Calculated properties

| Crystal | Space group | Method | Calculated band gap [eV] |
|---|---|---|---|
| Ba2ZrTe4 | P21/m | r2SCAN+rVV10 | 1.6 |
| Ag3TcBr2F6 | C2/m | HSE06 | 0.0 |
| TlPtUSe3 | Cmcm | HSE06 | 0.0 |
| orthorhombic Ca$_2$PdSi | Amm2 | HSE06 | 0.0 |
| Ca2MnRh3Ge4 | P-4m2 | r2SCAN | 0.0 |
| orthorhombic Ba$_3$Ta$_2$O$_7$ | Cmmm | HSE06 | 0.0 |
| monoclinic Li$_2$Fe(HPO$_4$)(PO$_4$) | P2$_1$ | HSE06 | 3.9 |
| hexagonal YHfPd$_4$Al$_2$ | P$\bar{6}$m2 | r2SCAN | 0.0 |
| rhombohedral BaPu(BO$_3$)$_2$ | R$\bar{3}$ | r2SCAN | 1.2 |
| HfZr2Ni4Sb4 | I-42m | HSE06 | 0.8 |
| tetragonal Ni$_2$VGe | P4/mmm | r2SCAN | 0.0 |
| triclinic Nb$_3$Ir$_2$Se$_{10}$ | P$\bar{1}$ | r2SCAN+rVV10 | 0.0 |